Calculated properties

PBEsol ΔSCF on r²SCAN+rVV10 geometries gives a surface Mo atom (bonded to 2 O and 10 Mo, and to C of the adsorbate; 1.2 Å below the adsorbate-free surface's top heavy atom) beside intact adsorbed CO on Mo(110) surface with a 1/2 ML (2×1) oxygen overlayer in threefold sites (θ = 0.89 nm⁻²) an E_B(Mo 3d5/2) (E_F = 0, calibrated to one experimental line) of 228.16 eV and a Mo 3d5/2 BE shift from the substrate signal of 0.26 eV.